Crystal	Symmetry	System	Functional	RPBE ΔE_ads(*C) [eV]
ScNiP	P-6m2	(10-11) surface	RPBE	1.92
(210)-oriented ZnIrPa surface	Pnma, no. 62	-	RPBE	2.02